r2SCAN meta-GGA predicts that monoclinic Ni₂Pt₂Ti (C2/m, monoclinic) has a mean distance from Ni to its 12 nearest neighbours of 2.655 Å and a mean distance from Pt to its 12 nearest neighbours of 2.672 Å.

r2SCAN meta-GGA predicts that TiNiPt3 (Cm) has a mean distance from Ni to its 12 nearest neighbours of 2.716 Å and a mean distance from Pt to its 12 nearest neighbours of 2.733 Å.

DFT (PBEsol) gives monoclinic CoCuNi₂ (P2/m, monoclinic) a mean distance from Ni to its 12 nearest neighbours of 2.466 Å and a mean distance from Cu to its 12 nearest neighbours of 2.465 Å.